Computed values

At the HISS level, Mg on the Ga site (MgGa) in monoclinic gallia (at the Ga site with 6 O neighbors (average distance 2.00 Å), spin moment 1 μB in the 0 charge state and 0 μB in the -1 charge state) (remark: the host also self-traps holes; this level is far from its measurements; from an extrapolated curve; such barriers missed their lab check, and real ones can be far lower) shows a classical hole-capture energy barrier from the crossing of the configuration-coordinate curves, initial charge -1 of 0.00 eV.
At the HSE06 hybrid DFT level, Pca2₁ ZrO2 with 12.5% Ce on the cation sites (zero stress, one Zr28Ce4O64 special quasirandom structure (SQS)) (remark: not checked against measurements) shows a theoretical band gap (counting any defect levels) of 4.00 eV.
According to LAK on r2SCAN geometries, a Ga atom (bonded to 4 O; 3.42 Å from the defect) at an O vacancy holding two H (charge 0; as two H on metals; the missing O was bonded to 2 In, 1 Ga and 1 Zn; nearest metals In at 2.1 Å, Zn at 2.2 Å, Ga at 2.3 Å, In at 2.6 Å and Zn at 3.0 Å) in amorphous InGaZnO4 (remark: such values missed their lab check; a learned potential made the glass) has a nuclear quadrupole coupling constant C_Q of ⁷¹Ga of 26.3 MHz.
At the r2SCAN-D4//ωB97X-D3(BJ) level, the gas-phase dissociative ionization e⁻ + AlCl2(NHtBu) → AlCl(NHtBu)⁺ (rearranged) + Cl + 2 e⁻ (remark: not checked against measurements) shows a thermodynamic threshold energy at 0 K of 11.59 eV.
At the r2SCAN+rVV10 level, a 3-atom Ni cluster on Ru(0001), with a quarter layer of O in hcp hollows (2×2) (remark: the slab's magnetism may be an artefact; this method missed its lab check; reactions weren't searched for, so a lower one may exist) shows an energy of the surface-bond-breaking configuration relative to the lowest-energy intact configuration of -0.36 eV.
According to LAK + defect scattering theory, substitutional O (O_Mo) in the off-centre configuration in molybdenum (space group Im-3m) has a Δρ_0/c in the dilute limit of 9.90 μΩ cm per at.%.
According to PBE0-D3(BJ)//ωB97X-D3(BJ), the gas-phase dissociative electron attachment e⁻ + SnHCl3 → SnCl3⁻ + H (remark: not checked against measurements) has a thermodynamic threshold energy at 0 K of -1.20 eV.
At the ωB97M(2)//PBE0-D3(BJ) level, the gas-phase reaction GaH2(NEtMe) → GaH2(NHMe) + C2H4 (remark: not checked against measurements) shows a reaction enthalpy change, ΔH_rxn (298 K) of 80.6 kJ mol⁻¹.